Calculated properties

compound  symmetry  case  method  remark  result
InSb (indium antimonide)  Pmmn, No. 59  -  DFT-PBEsol  doubtful  N(E) within ~0.2 eV of EF 0.372 states/eV per atom; Fermi-surface average of vF 12.13 10⁵ m/s; relative energy vs. the sphalerite-type polymorph 59.25 meV atom⁻¹
InAlO3  R32  -  DFT-PBE  doubtful  hole conductivity effective mass (directional harmonic mean) 1.763 m₀
ordered Mg0.25Zn0.75O  I-42m, No. 121  +1.5% biaxial strain in the (001) plane  DFT-PBEsol  -  volume per atom 11.9 Å^3/atom
PbOS  P4/nmm, No. 129  -  r2SCAN+rVV10  -  volume per atom 17.3 Å^3/atom